Simulation summary

vdW-DF-C09 predicts that FeNi(001) surface (C2/m) (17.0 Å film) has a density of states within about 0.2 eV of the Fermi energy of 0.882 states/eV per atom, a spin polarization near EF of -58.21 % and a maximum site-projected spin moment of 2.954 μB. PBE+D3(BJ) gives the (11-20) surface of Ga2NAs (R3m) (5.4 Å film) a density of states within about 0.2 eV of the Fermi energy of 0.404 states/eV per atom.